We ran DFT (r2SCAN) on the 197Au Mössbauer spectrum of SrMg3Au3 [P63/m] and found that its Mössbauer quadrupole splitting of gold is 3.08 mm/s, its gold electric field gradient (V$_{zz}$) is 28.8 ×10²¹ V/m² and its Au quadrupolar asymmetry parameter η$_Q$ is 0.22. When the 193Ir Mössbauer effect in C2 Ca1 Fe1 Ir1 [Cm] is calculated with DFT (r2SCAN), the Mössbauer quadrupole splitting of iridium is 3.53 mm/s, the iridium electric field gradient (V$_{zz}$) is 22.1 ×10²¹ V/m² and the Ir quadrupolar asymmetry parameter η$_Q$ is 0.46. We ran r²SCAN+rVV10 on the 193Ir Mössbauer spectrum of La4IrTeS2 [P2/m] and found that its Mössbauer quadrupole splitting of iridium is -6.97 mm/s, its iridium electric field gradient (V$_{zz}$) is -44.9 ×10²¹ V/m² and its Ir quadrupolar asymmetry parameter η$_Q$ is 0.19. We ran DFT (r2SCAN) on the 197Au Mössbauer effect in Au1 Cu1 P2 Sr2 [P-6m2] and found that its Mössbauer quadrupole splitting of gold is 6.51 mm/s, its gold electric field gradient (V$_{zz}$) is 61.4 ×10²¹ V/m² and its Au quadrupolar asymmetry parameter η$_Q$ is 0.00.